DFT results

With DFT-r2SCAN, we obtain for La3MgIn2 (space group P-3m1) a superconducting temperature at other mu star (0.10) of 0.59 K and a superconducting temperature at other mu star (0.16) of 0.14 K.
Calculations on electron transport in Ba2InGaS5 (space group Cmc2_1) with r²SCAN + SOC yield a Seebeck coefficient at 600 K (doping 1e+18 per cm³) of -587 μV/K, a Seebeck coefficient at 600 K (doping 1e+19 per cm³) of -389 μV/K, a Seebeck coefficient at 600 K (doping 1e+20 per cm³) of -194 μV/K and a Seebeck coefficient at 600 K (doping 1e+21 per cm³) of -45 μV/K.
Calculations on Bi12NbO20 (space group I23) with DFT-r2SCAN yield a mean on site force constant (Bi) of 197 N/m, a mean on site force constant (Nb) of 680 N/m and a mean on site force constant (O) of 142 N/m.
Calculations on YScOSe2 (space group P4/nmm) with DFT-r2SCAN (remark: without LO-TO splitting) yield a top optical phonon of 531 cm⁻¹.